Simulation summary

According to MACE-MPA-0 (machine-learned potential), InGa2Al2Sb5 (Imm2) (under biaxial strain of +2% in the (100) plane, other dimensions fixed) has a strain energy of 8.558 meV/atom and an average in-plane stress (tensile positive) of 2.114 GPa.

At the rigid-ion Morse (force field) level, lithia (Li2O) (Fm-3m) (under biaxial strain of +3.6% in the (001) plane, other dimensions fixed) shows a strain energy of 16.54 meV/atom and an average in-plane stress (tensile positive) of 8.151 GPa.

According to LDA, GeSi2 (I-4m2) (under biaxial strain of -1% in the (001) plane) has a strain energy of 2.168 meV/atom and an average in-plane stress (tensile positive) of -1.659 GPa.

At the SCAN level, Sn2GeSeTe2 (P-3m1) (under biaxial strain of -1.5% in the (10-10) plane) shows a strain energy of 3.900 meV/atom and an average in-plane stress (tensile positive) of -1.457 GPa.